Task: estimate the LAK on r²SCAN geometries result for a Zn atom (neighbours O at 2.04, 2.07, 2.08 and 2.11 Å; H at 1.71 Å; nearest metal Zn at 2.66 Å; 1.71 Å from the defect) at interstitial H (charge -1; as H on metal; nearest metals Zn at 1.7 Å, In at 1.9 Å, Zn at 2.4 Å, In at 3.1 Å and Ga at 3.5 Å) in InGaZnO<sub>4</sub> with an amorphous structure (remark: such values missed their lab check; a learned potential made the glass; usually not the lowest form at this charge).
Answer: quadrupole coupling C_Q of ⁶⁷Zn 15.6 MHz and field-gradient asymmetry η 0.24

Task: estimate the scalar-relativistic PBE0 result for a neutral Ge atom interacting with a neutral As atom in vacuum (pair energy minus the sum of the isolated-atom energies, lowest state found) (remark: not checked against measurements).
Answer: interaction energy (0.25 Å apart) 10700.0 eV, interaction energy (0.3 Å apart) 7009.2 eV, interaction energy (0.35 Å apart) 4629.8 eV, interaction energy (0.4 Å apart) 3199.9 eV, interaction energy (0.45 Å apart) 2298.9 eV and interaction energy (0.5 Å apart) 1673.5 eV

Task: estimate the HSE06 ΔSCF on r²SCAN geometries result for Y replacing Ti (Y<sub>Ti</sub>) in antiferrodistortive strontium titanate (charge -1, atom: O with 1 Ti at 1.85 Å, 1 Y at 2.14 Å and 4 Sr at 2.55 to 3.13 Å, 2.1 Å from the defect) (remark: such values missed their lab check).
Answer: core-level O 1s binding-energy shift (relative to the same site in the perfect crystal) -0.10 eV and core-level O 1s binding-energy shift (relative to the mean over O's sites in the perfect crystal) -0.09 eV

Task: estimate the r²SCAN-D4//ωB97X-D3(BJ) result for gaseous GeMe3(OCH2CF3) (name: trimethyl(2,2,2-trifluoroethoxy)germane) (remark: not checked against measurements; the ion is at best metastable; a dipole-bound anion wouldn't show in this basis).
Answer: adiabatic electron affinity -0.54 eV

Task: estimate the r2SCAN meta-GGA result for the Σ3 [1-10] asymmetric tilt grain boundary with boundary planes (33-2) and (-1 -1 14) in bcc Ta.
Answer: radius of the largest interstitial hole, to the nearest nucleus 2.03 Å

Task: estimate the PBE0-D3(BJ)//ωB97X-D3(BJ) result for free-electron attachment to gas-phase Au(NH<sub>3</sub>) producing the atomic gold anion and neutral NH<sub>3</sub> (remark: not checked against measurements).
Answer: thermochemical threshold energy at 0 K -1.52 eV

Task: estimate the ωB97M-V//ωB97X-D3(BJ) result for the gas-phase dissociation Hf(NMe2)(OMe) → Hf(OMe) + NMe2 (remark: not checked against measurements).
Answer: bond dissociation energy at 0 K 3.81 eV

Q: What does harmonic transition-state theory on r²SCAN+rVV10//rev-vdW-DF2 give for BBB* → B2* + B* on the Si-terminated CoSi<sub>2</sub>(111) surface (remark: the same calculation in rev-vdW-DF2 missed its lab check on barriers; the saddle has no imaginary mode on a rigid slab; the surface itself rearranges; a lower path, on which other bonds change too, may exist)?
A: The log10 of the backward rate constant in s⁻¹ (300 °C, per site at unit coverages) is 1.5.

Q: What does transition-state theory on r²SCAN+rVV10 give for the reaction MoCl5 → MoCl4* + Cl* at a full inhibitor layer of aniline (bound by aniline → C6H6N* + ½ H2; 2.0 per nm²) on bare W(110) slab (1.48 nm² periodic slab, gas held at 10 Pa) (remark: not checked against measurements; an unconfirmed saddle; other bonds change too; with estimated vibrations)?
A: The log10 of the net rate per site in s⁻¹, ignoring competing reactions (250 °C) is 4.1, the log10 of the net rate per site in s⁻¹, ignoring competing reactions (400 °C) is 4.1 and the log10 of the net rate per site in s⁻¹, ignoring competing reactions (550 °C) is 4.0.

Task: estimate the rev-vdW-DF2//r²SCAN+rVV10 result for the reaction AlCl3* + NH3(g) → AlCl3(NH3)* at a top Al atom (originally bonded to 3 O) on a-Al<sub>2</sub>O<sub>3</sub> surface, no adsorbates (1.11 nm^2 surface supercell) (remark: not checked against measurements; a state may be metastable; one patch of a glass that a learned potential made).
Answer: reaction energy of the ligand's uptake -1.20 eV

Q: What does HSE06 hybrid DFT give for HfPdGe (P21/m) (r2SCAN structure, axes b < a < c)?
A: The product ρλ of resistivity and mean free path (constant mean free path, from the conductivity's mean over directions) is 54.6 ×10⁻¹⁶ Ω m².

Q: What does DLPNO-CCSD(T)/CBS//B3LYP-D4 plus ωB97M-V/SMD solvation give for the aqueous oxidation of the Si-H bond of Si(SiH3)(NH2)(OH)-H (a cluster model of silicon with nitrogen) by H2O2 (3 further explicit waters, etchant at 1 mol/L, multistep oxidation) (remark: this method missed its lab check; probably overstates the barrier, as another protonated group would leave first)?
A: The Gibbs energy barrier at 25 °C (largest rise from the reactants or any minimum reached first) is 76.5 kJ/mol and the log10 of the Eyring rate per bond in s⁻¹ (25 °C, 1 mol/L of etchant) is -0.6.

Q: What does r²SCAN+rVV10 give for an isolated Pt adatom on H-covered Ru(0001) (1 ML H, fcc sites) (remark: a lower site may have been missed)?
A: The distance to the nearest H atom (at the easiest hop's saddle) is 1.75 Å, the height above the clean surface's outermost atom (at the easiest hop's saddle) is 1.08 Å, the Bader charge (at the easiest hop's saddle) is -0.16 e and the magnitude of its Hirshfeld spin moment (at the easiest hop's saddle) is 0.00 μB.

Q: What does PBEsol ΔSCF on r²SCAN+rVV10 geometries give for an F atom (bonded to C; one of 6 alike) of intact adsorbed hexafluorobutadiene on clean RuAl(110) (adsorption density 1.00 nm⁻²) (remark: its lab check passed, but had no case like this; at best metastable, as a reacted form is lower)?
A: The core-level F 1s binding energy (from the Fermi level, calibrated to one measured line) is 685.97 eV.

Task: estimate the ωB97M-V//ωB97X-D3(BJ) result for gaseous NbH2⁺ (quintet, rearranged, cation of: niobium dihydride).
Answer: electronic energy of the triplet relative to the quintet 0.50 eV

Task: estimate the PBEsol on r²SCAN geometries result for the intrinsic SF on (111) in boron arsenide (F-43m, cubic) (free-electron density of 10×10²⁰ /cm³) (remark: not checked against measurements).
Answer: fault energy 46.0 mJ/m²

Task: estimate the r²SCAN+rVV10 result for Ir adatom on free-standing O-doped 1H-WSe<sub>2</sub> monolayer (one upper-face Se replaced by O) (at the first-order saddle point of the penetration path) (remark: the saddle is unconfirmed).
Answer: deformation energy of the sheet 5.78 eV

Task: estimate the TASK on r²SCAN geometries result for SnO2 (P42/mnm) with Ge on 3.12% of the Sn sites (8.6×10²⁰ cm⁻³) (periodic array of neutral dopants, at the undoped r2SCAN lattice, no spin-orbit coupling) (remark: not checked against measurements).
Answer: shift of the valence band edge on doping (aligned at the host's cores) 0.049 eV, spectral weight kept by the valence band edge 97 %, share of the valence band edge on Ge 0.0 %, shift of the conduction band edge on doping (aligned at the host's cores) -0.059 eV, spectral weight kept by the conduction band edge 99 % and share of the conduction band edge on Ge 2.4 %

Q: What does LAK + Boltzmann transport with a constant mean free path give for Ca2Ir2Si (C2/c) (r2SCAN structure, axes b < c < a) (remark: the same calculation in r2SCAN missed its lab check; so anisotropic that a polycrystal's value can lie far from the mean)?
A: The ordinary weak-field Hall coefficient at 295 K (negative if electron-like) (averaged over directions) is 0.154 ×10⁻¹⁰ m³/C.

Task: estimate the r²SCAN + T-matrix and Boltzmann transport result for Si replacing Al (Si<sub>Al</sub>) in aluminum antimonide (defects of charge +1 at 1 × 10²⁰ cm⁻³, no scattering by free electrons or holes) (remark: this method missed its lab check on dopants that give free carriers; the defect's scattering is probably a little low).
Answer: reduction of the lattice thermal conductivity at 300 K 23 % and added thermal resistivity at 300 K 4.9 m K/kW

Q: What does rev-vdW-DF2//r²SCAN+rVV10 give for the reaction PH3(g) → PH2* + H* (dissociative adsorption; PH2 goes to the Ga atom and H to the P atom) at two bonded surface atoms (bare Ga and bare P) on bare GaP(110) (slab area 1.25 nm² per cell) (remark: not checked against measurements)?
A: The adsorption energy before reaction (negative if bound) is -0.77 eV and the reaction energy (from the separated reactants to the product) is -0.76 eV.

Q: What does r²SCAN-D4//ωB97X-D3(BJ) give for the gas-phase dissociative ionization e⁻ + P(iPr)Cl2 → PCl2 + iPr⁺ + 2 e⁻ (remark: not checked against measurements)?
A: The thermochemical threshold energy at 0 K is 9.89 eV.

Q: What does r²SCAN-D4//ωB97X-D3(BJ) give for the bimolecular gas-phase abstraction step SiH<sub>3</sub> + SnCl<sub>2</sub> → SiH<sub>3</sub>Cl + SnCl?
A: The reaction enthalpy at 298 K is -42.4 kJ/mol.

Task: estimate the r²SCAN+rVV10 result for a parallel-plate capacitor of wurtzite-type AlN(0001) with both Mo(110) plates grounded (12 cation planes thick, bcc Mo strained to fit the film, abrupt single-domain model, planes counted from the interface that the polarization points away from) (remark: not checked against measurements).
Answer: mean cation Bader charge in cation plane 7 2.40 e, mean cation Bader charge in cation plane 8 2.40 e, mean cation Bader charge in cation plane 9 2.40 e, mean cation Bader charge in cation plane 10 2.40 e, mean cation Bader charge in cation plane 11 2.39 e and mean cation Bader charge in cation plane 12 2.16 e